Computed values

spin-polarised G0W0 from HSE06 run on BaCrF6 [C2/m] finished: margin from the conduction edge up to the lowest empty d level by G0W0 from HSE06 = 0.00 eV
spin-polarised G0W0 from HSE06 run on CuMnF4 [C2/m], start: HSE06 finished: margin from the conduction edge up to the lowest empty d level by G0W0 from HSE06 = 0.00 eV